Task: estimate the DD-PBE0 on HSE06 geometries result for the Si–N complex (Si_Al–N_i) in AlN (aluminum nitride) (charge +1, spin 1/2, about Cs symmetry, nucleus: Al with 5 N at 1.90 to 2.17 Å, 2.17 Å from the atom with the most spin) (remark: the sign means little, as η is near 1).
Answer: ²⁷Al quadrupolar coupling constant -3.60 MHz